Computed values

| crystal | symmetry | case | functional | remark | result |
|---|---|---|---|---|---|
| W2Nb2V3CrC6 | Pm | - | HSEsol | - | near-Fermi-level density of states (DOS, window half-width ≈ 0.4 eV) 0.389 states/eV per atom |
| Y₄AgZn (110) surface | P4/mmm, No. 123 | 5.0 Å film | r2SCAN+D3(BJ)-ATM | - | WF 3.06 eV |
| InAlS₂ | I4/mcm, No. 140 | - | r2SCAN meta-GGA | - | lattice parameter a 7.906 Å; c-axis lattice parameter 5.841 Å |
| Mg₂Cd₂TeS₃ | Cm, No. 8 | - | DFT (PBEsol) | - | Voigt–Reuss–Hill shear modulus 16.03 GPa; Young's modulus (Voigt–Reuss–Hill average) 43.65 GPa; highest zone-center phonon frequency of the computed cell 360.6 cm⁻¹; ΔH_mix relative to MgCdTe₂ (Cm) and MgCdS₂ (Cm) 47.63 meV atom⁻¹; VRH Poisson's ratio 0.361; polycrystalline longitudinal sound velocity 4.309 km/s |
| Na₇PbLi₈S₈ | Cm, No. 8 | far pair | DFT-LDA | - | theoretical maximum gap around the Fermi energy 1.792 eV; theoretical highest occupied to lowest unoccupied eigenvalue gap 0.613 eV |
| VPdTe4 | Cm | sheet, 2 layers | HSE06+D3(BJ) | - | near-Fermi-level density of states (DOS, window half-width ≈ 0.2 eV) 0.279 states/eV per atom; spin polarisation of the electronic states near the Fermi level -16.63 %; maximum local spin moment 1.633 μ_B |
| NbSn₂S₆ | C2/m, No. 12 | ultrathin sheet, 2 layers | r2SCAN+D3(BJ) | - | near-Fermi-level density of states (DOS, window half-width ≈ 0.2 eV) 0.215 states/eV per atom |
| Fe₅Si | P4/mmm, No. 123 | Ge atom occupying a Si lattice site, 1 in 4 | DFT (PBEsol) | - | lattice parameter a 2.805 Å; c-axis lattice parameter 8.234 Å; average of the 8 shortest interatomic distances from the doping site 2.418 Å; change in average atomic volume 1.080 % |
| Ti₂NbB₄ | Immm, No. 71 | Zr atom occupying a Nb lattice site, 1 in 5 | MS-PBEl | doubtful: it includes the strain energy of another functional's geometry | substitutional energy -0.08 eV |
| HfTiNbPd | P4mm | - | PET-MAD-S 1.6 (machine-learned potential) | - | lowest zone-centre optic mode frequency (negative when imaginary) 110.0 cm⁻¹ |
| Mg₂Ga (101̄0) surface | P6̄2m, No. 189 | 4.7 Å film | DFT (PBEsol) | - | theoretical band gap E_g 0.00 eV |
| Al₃B₅N₅P₃ | Cm, No. 8 | ultrathin sheet, 1 layer | r2SCAN+D3(BJ) | - | ΔE_f -0.64 eV/atom |